[r2SCAN+rVV10] freestanding Hf0.5Zr0.5O2 membrane with (100) faces and 8 cation layers, derived from the tetragonal P42/nmc polymorph, indexed on a 3.6 × 3.6 × 5.2 Å cell, Hf and Zr in alternate planes, with 1 × (3 O replaced by 2 N) on each face per 37 Å² cell (remark: not checked against measurements; it may have no barrier to the lower form; only metastable): Δd_1,2/d_bulk (cation layers counted from the higher-vacuum-level face) = -7.3 %, Δd_2,3/d_bulk (cation layers counted from the higher-vacuum-level face) = -5.2 %, Δd_3,4/d_bulk (cation layers counted from the higher-vacuum-level face) = 2.8 %, Δd_4,5/d_bulk (cation layers counted from the higher-vacuum-level face) = 1.3 %, Δd_5,6/d_bulk (cation layers counted from the higher-vacuum-level face) = -0.9 %, Δd_6,7/d_bulk (cation layers counted from the higher-vacuum-level face) = 8.1 %
[r2SCAN+rVV10] a free-standing (-201) film of 6 cation layers cut from β (C2/m) Ga2O3, indexed on a 12.2 × 3.0 × 5.8 Å cell, 2×1 cell, with 1 × (O replaced by 2 Cl) on each face per 45 Å² cell (remark: not checked against measurements): cation layer 1–2 spacing change vs. bulk (layer 1 at surface, avg. of both sides) = -9.0 %, cation layer 2–3 spacing change vs. bulk (layer 1 at surface, avg. of both sides) = 1.8 %, cation layer 3–4 spacing change vs. bulk (layer 1 at surface, avg. of both sides) = 1.0 %